α-Cu(NO3)2 by HSE → theoretical minimum direct energy gap 3.96 eV
K2BaCr2O8 (R-3m) by HSE → theoretical minimum direct energy gap 4.57 eV, theoretical band gap including spin-orbit coupling 4.39 eV
Sr2SnIrO6 (P2_1/c) by HSE → theoretical minimum direct energy gap 1.66 eV
Na3Co(CO3)2Cl (Fd-3) by HSE → theoretical minimum direct energy gap 4.49 eV
K2Pb2US6 (C2/m) by HSE → theoretical minimum direct energy gap 2.03 eV, theoretical band gap including spin-orbit coupling 1.74 eV, theoretical lowest direct bandgap including spin-orbit interaction 1.77 eV
K2GaSbBr6 (R3) by HSE → theoretical minimum direct energy gap 1.36 eV, theoretical band gap including spin-orbit coupling 1.06 eV, theoretical lowest direct bandgap including spin-orbit interaction 1.07 eV
Na4ZnTeO6 (C2) by HSE → theoretical minimum direct energy gap 4.11 eV, theoretical band gap including spin-orbit coupling 4.05 eV, theoretical lowest direct bandgap including spin-orbit interaction 4.11 eV
CsKTeO3 (P-3m1) by r²SCAN → theoretical minimum direct energy gap 4.00 eV, theoretical band gap including spin-orbit coupling 3.85 eV
ZnNiFeO(PO4)2 (Pnma) by HSE → theoretical minimum direct energy gap 1.06 eV
C24H18Cu2I2N4O3 (C2) by HSE → theoretical minimum direct energy gap 2.38 eV, theoretical band gap including spin-orbit coupling 2.30 eV, theoretical lowest direct bandgap including spin-orbit interaction 2.30 eV
Cs2KCo(CN)6 (P2_1/c) by r²SCAN → theoretical minimum direct energy gap 4.89 eV
Ba2PI (R-3m) by HSE → theoretical minimum direct energy gap 1.91 eV, theoretical band gap including spin-orbit coupling 1.88 eV, theoretical lowest direct bandgap including spin-orbit interaction 1.88 eV
K3Nb2Se11 (P2_1/c) by r2SCAN+rVV10 → theoretical minimum direct energy gap 1.20 eV
C10H10F2N2O4 (P21) by HSE → theoretical minimum direct energy gap 4.96 eV, theoretical band gap including spin-orbit coupling 4.91 eV
Li3ReO4 (P2/c) by HSE → theoretical minimum direct energy gap 1.31 eV, theoretical band gap including spin-orbit coupling 0.97 eV, theoretical lowest direct bandgap including spin-orbit interaction 1.13 eV
TlAg2MoCl8 (P-1) by r2SCAN+U+rVV10 → theoretical minimum direct energy gap 1.13 eV, theoretical band gap including spin-orbit coupling 1.05 eV
Tl2AgF8 (C2/m) by HSE → theoretical minimum direct energy gap 2.79 eV, theoretical band gap including spin-orbit coupling 2.55 eV
Rb3BAsP (Cc) by r2SCAN+rVV10 → theoretical minimum direct energy gap 2.06 eV
RbBrO4 (Pnma) by HSE → theoretical minimum direct energy gap 5.74 eV, theoretical band gap including spin-orbit coupling 5.73 eV
MgTe2O5 (Pbcn) by GW (G₀W₀@r2SCAN) → theoretical minimum direct energy gap 4.09 eV, Z(VBM) 0.79, quasiparticle weight at the conduction band minimum 0.81, theoretical band gap including spin-orbit coupling 4.04 eV, theoretical lowest direct bandgap including spin-orbit interaction 4.04 eV
Na2GaTiCl6 (P1) by HSE → theoretical minimum direct energy gap 2.52 eV
Te2Se (P6_3mc) by HSE → theoretical minimum direct energy gap 0.85 eV, theoretical band gap including spin-orbit coupling 0.41 eV, theoretical lowest direct bandgap including spin-orbit interaction 0.49 eV
Rb3CePu2Se6 (C2/m) by r2SCAN+rVV10 → theoretical minimum direct energy gap 0.32 eV, theoretical band gap including spin-orbit coupling 0.40 eV
Na2Se2 (P-62m) by HSE → theoretical minimum direct energy gap 1.88 eV, theoretical band gap including spin-orbit coupling 0.67 eV, theoretical lowest direct bandgap including spin-orbit interaction 1.76 eV
C4H4Br2CuN8O6 (P21/c) by HSE → theoretical minimum direct energy gap 3.67 eV
Tl3BS4 (C2) by r2SCAN+rVV10 → theoretical minimum direct energy gap 1.85 eV, theoretical band gap including spin-orbit coupling 1.41 eV
RbRhH4 (P-1) by HSE → theoretical minimum direct energy gap 2.49 eV, theoretical band gap including spin-orbit coupling 2.41 eV
MgZr(SO4)3 (R3c) by HSE → theoretical minimum direct energy gap 5.96 eV, theoretical band gap including spin-orbit coupling 5.95 eV
Cs2PdCdH6 (Fm-3m) by HSE → theoretical minimum direct energy gap 1.98 eV, theoretical band gap including spin-orbit coupling 1.92 eV
SrCuPdF6 (P312) by HSE → theoretical minimum direct energy gap 4.14 eV
Na5PuO5 (C2/m) by HSE → theoretical minimum direct energy gap 3.19 eV
clinosafflorite (CoAs2) by HSE → theoretical minimum direct energy gap 0.40 eV, theoretical band gap including spin-orbit coupling 0.27 eV, theoretical lowest direct bandgap including spin-orbit interaction 0.40 eV [experiment: band gap 0.35 eV (thermal gap, approximate)]